Computed values

Sn2TiSiO8 (Immm); DFT (PBE); polycrystalline longitudinal sound velocity 7.769 km/s; polycrystalline shear wave velocity 4.297 km/s; Debye temperature from elastic constants 642.0 K
magnesium gallium aluminum oxide (Mg₂GaAl₃O₈) (C2/m), neutral vacancy on the O sublattice (VO) (next to 2 Al, 1 Ga and 1 Mg), 28-atom cell; DFT-LDA; calculated width of the largest electronic gap close to E_F 2.467 eV; calculated highest occupied to lowest unoccupied eigenvalue gap 2.467 eV